formula & symmetry & functional & calculated band gap [eV] \\
\hline
YH2IO6 & P21/c & HSE06 & 4.49 \\
Co$_3$Ge$_3$Mo$_2$Sc & Imm2, no. 44 & HSE06 & 1.20 \\